Compound; Case; Theory; Remark; E_em for hole capture at q = -3 (vertical, if radiative) [eV]
monoclinic HfO2; Os-on-Hf substitution, net spin moment: 0 μB for charge -2, 1 μB for charge -3; DD-r²SCAN; "a lower electronic state was found; one charge is never the lowest (negative U); the host also self-traps holes; such values missed their lab check"; 3.18